r2SCAN gives Cs2H17 in Pmm2 a theoretical electronic band gap of 3.32 eV.